First-principles data

WH(CH$_{3}$)$_{5}$ + H$_{2}$ → WH$_{2}$(CH$_{3}$)$_{4}$ + CH$_{4}$ (gas-phase protonolysis)
functional: ωB97X-D3(BJ)
W–H internuclear separation for the new bond in the first-listed product: 1.68 Å
Mayer bond order of the new W-H bond in the first product: 0.92
charge on W in the first product from Hirshfeld population analysis: 0.54 e
H–C internuclear separation for the new bond in the second-listed product: 1.10 Å
H–C Mayer bond order in the second product (new bond): 1.00